Calculated properties

We ran LAK on r2SCAN geometries on an O atom (bonded to 2 In, 1 Ga and 1 Zn; 3.68 Å from the defect) at an O vacancy with one H 2.5 Å away (charge -1; as H on metal; the missing O was bonded to 3 In and 1 Zn; the metals nearest to the vacant site are In at 1.6 Å, In at 1.8 Å, Zn at 2.7 Å, In at 2.7 Å and In at 3.3 Å) in amorphous In-Ga-Zn-O (In:Ga:Zn = 5:1:3) (remark: such values missed their lab check; a learned potential made the glass; metals trap two of the electrons, and in HSE06 such forms are almost never as stable as charge +1) and found that its NQCC C_Q for ¹⁷O is 1.66 MHz. When an O atom (bonded to 1 In, 1 Ga and 2 Zn at 1.93 to 2.28 Å) in amorphous In-Ga-Zn-O (In:Ga:Zn = 1:2:1) (quenched, defect-free, sample ID 7) is calculated with HSE06 on r2SCAN geometries (remark: such values missed their lab check; a learned potential made the glass), the NQCC C_Q for ¹⁷O is 3.62 MHz. When an O atom (bonded to 1 In, 1 Ga and 2 Zn; 2.72 Å from the defect) at an O vacancy holding one H (charge -1; as H on metal; the missing O was bonded to 3 In and 1 Ga; nearest metals In at 2.0 Å, Ga at 2.1 Å, In at 2.2 Å, In at 2.2 Å and Zn at 3.3 Å) in amorphous In-Ga-Zn-O (In:Ga:Zn = 3:1:2) is calculated with r2SCAN (remark: such values missed their lab check; a learned potential made the glass; it may ionize in a larger cell; metals trap two of the electrons, and in HSE06 such forms are almost never as stable as charge +1; the sign means little, as η is near 1), the NQCC C_Q for ¹⁷O is 2.44 MHz and the η (EFG) is 0.98. When an O atom (bonded to 3 Ga and 1 Zn; 3.89 Å from the defect) at interstitial H (charge -1; as H on metal; nearest metals Ga at 1.5 Å, Ga at 2.7 Å, Ga at 2.8 Å, Ga at 3.2 Å and Zn at 3.4 Å) in amorphous Ga-Zn-O with Ga:Zn = 5:1 is calculated with r2SCAN (remark: such values missed their lab check; a learned potential made the glass; usually not the lowest form at this charge; the sign means little, as η is near 1), the NQCC C_Q for ¹⁷O is -2.41 MHz and the η (EFG) is 0.99. When an O atom (bonded to 2 In and 2 Zn; 3.10 Å from the defect) at an O vacancy with one H 2.3 Å away (charge +1; as H on metal; the missing O was bonded to 1 In, 1 Ga and 1 Zn; the metals nearest to the vacant site are In at 2.1 Å, Zn at 2.4 Å, Ga at 3.3 Å, In at 3.5 Å and Zn at 3.7 Å) in InGaZnO₄ (amorphous, low density, 5.24 g/cm³) is calculated with HSE06 on r2SCAN geometries (remark: such values missed their lab check; a learned potential made the glass; includes a lasting rearrangement of the glass), the NQCC C_Q for ¹⁷O is -2.42 MHz. We ran r2SCAN on an O atom (bonded to 3 In; to 4 In without the defect; 3.34 Å from the defect) at two interstitial H from a split H2 (charge 0; as one H on metal and a hydroxyl; the metals nearest to either H are In at 1.8 Å, In at 2.6 Å, In at 2.6 Å, In at 2.6 Å and In at 2.7 Å) in amorphous In-Ga-Zn-O (In:Ga:Zn = 4:1:1) (remark: such values missed their lab check; a learned potential made the glass) and found that its NQCC C_Q for ¹⁷O is 2.51 MHz and its η (EFG) is 0.73. We ran r2SCAN on an O atom (bonded to 4 Zn; 3.69 Å from the defect) at an O vacancy holding two H (charge +2; as one H on metal and a hydroxyl; the missing O was bonded to 1 Ga and 3 Zn; nearest metals Ga at 1.8 Å, Zn at 1.9 Å, Zn at 2.5 Å, Ga at 3.2 Å and Zn at 3.2 Å) in amorphous Ga-Zn-O with Ga:Zn = 1:5 (remark: such values missed their lab check; a learned potential made the glass) and found that its NQCC C_Q for ¹⁷O is 2.44 MHz and its η (EFG) is 0.27. We ran HSE06 on r2SCAN geometries on an O atom (bonded to 3 Ga; to 2 Ga and 1 Zn without the defect; 3.19 Å from the defect) at an O vacancy holding two H (charge +2; as one H on metal and a hydroxyl; the missing O was bonded to 1 In and 2 Ga; nearest metals Ga at 1.9 Å, In at 1.9 Å, Ga at 3.1 Å, Ga at 3.2 Å and Ga at 3.6 Å) in amorphous In-Ga-Zn oxide (In:Ga:Zn = 2:3:1) (remark: such values missed their lab check; a learned potential made the glass; includes a lasting rearrangement of the glass; the sign means little, as η is near 1) and found that its NQCC C_Q for ¹⁷O is 4.07 MHz. When an O atom (bonded to 2 In and 2 Zn; 3.30 Å from the defect) at interstitial H (charge +1; as a hydroxyl; nearest metals In at 2.5 Å, In at 2.6 Å, Zn at 2.7 Å, In at 2.8 Å and Zn at 2.9 Å) in amorphous In-Zn oxide (In:Zn = 2:1) is calculated with r2SCAN (remark: such values missed their lab check; a learned potential made the glass; the sign means little, as η is near 1), the NQCC C_Q for ¹⁷O is -3.59 MHz and the η (EFG) is 0.99. We ran HSE06 on r2SCAN geometries on an O atom (bonded to 2 Ga and 2 Zn; 3.02 Å from the defect) at an O vacancy (charge +2; the missing O was bonded to 4 Zn; nearest metals Zn at 2.3 Å, Zn at 2.5 Å, Zn at 2.7 Å, Zn at 2.7 Å and Ga at 3.3 Å) in amorphous Ga-Zn-O with Ga:Zn = 1:1 (remark: such values missed their lab check; a learned potential made the glass) and found that its NQCC C_Q for ¹⁷O is 2.77 MHz. When an O atom (bonded to 1 In, 1 Ga and 2 Zn; 2.92 Å from the defect) at an O vacancy holding one H (charge -1; as H on metal; the missing O was bonded to 1 Ga and 3 Zn; nearest metals Ga at 1.8 Å, Zn at 2.0 Å, Zn at 2.0 Å, Zn at 2.6 Å and In at 3.3 Å) in amorphous In-Ga-Zn-O (In:Ga:Zn = 1:3:6) is calculated with LAK on r2SCAN geometries (remark: such values missed their lab check; a learned potential made the glass; it may ionize in a larger cell; metals trap two of the electrons, and in HSE06 such forms are almost never as stable as charge +1; the sign means little, as η is near 1), the NQCC C_Q for ¹⁷O is 3.18 MHz. We ran HSE06 on r2SCAN geometries on an O atom (bonded to 2 Ga and 1 Zn at 1.80 to 2.00 Å) in amorphous In-Ga-Zn-O (In:Ga:Zn = 2:1:2) (quenched, defect-free, sample ID 6) (remark: such values missed their lab check; a learned potential made the glass) and found that its NQCC C_Q for ¹⁷O is 6.96 MHz. We ran r2SCAN on an O atom (bonded to 3 In and 1 Zn; 3.37 Å from the defect) at an O vacancy holding two H (charge +2; as one H on metal and a hydroxyl; the missing O was bonded to 3 In; nearest metals In at 2.0 Å, In at 2.1 Å, In at 2.3 Å, Zn at 3.4 Å and In at 3.6 Å) in amorphous In-Zn-O with In:Zn = 5:1 (remark: such values missed their lab check; a learned potential made the glass) and found that its NQCC C_Q for ¹⁷O is 2.04 MHz and its η (EFG) is 0.50. When an O atom (bonded to 2 In, 1 Ga and 1 Zn at 1.94 to 2.24 Å) in amorphous In-Ga-Zn-O (In:Ga:Zn = 1:3:2) (quenched, defect-free, sample ID 8) is calculated with r2SCAN (remark: such values missed their lab check; a learned potential made the glass), the NQCC C_Q for ¹⁷O is -2.90 MHz and the η (EFG) is 0.83. We ran HSE06 on r2SCAN geometries on an O atom (bonded to 1 Ga and 2 Zn at 1.80 to 1.93 Å) in amorphous Ga-Zn-O with Ga:Zn = 2:1 (quenched, defect-free, sample ID 8) (remark: such values missed their lab check; a learned potential made the glass; the sign means little, as η is near 1) and found that its NQCC C_Q for ¹⁷O is -4.02 MHz. When an O atom (bonded to 3 Ga; 3.24 Å from the defect) at an O vacancy holding one H (charge -1; as H on metal; the missing O was bonded to 3 Ga; nearest metals Ga at 1.9 Å, Ga at 1.9 Å, Ga at 2.0 Å, Ga at 2.6 Å and Ga at 3.2 Å) in amorphous Ga2O3 is calculated with LAK on r2SCAN geometries (remark: such values missed their lab check; a learned potential made the glass; metals trap two of the electrons), the NQCC C_Q for ¹⁷O is 5.44 MHz.